Calculated properties

When Y5V2O12 (space group P-1) is calculated with the filling of voids (a learned potential's choice of filling), the inserted Li per f.u. is 1.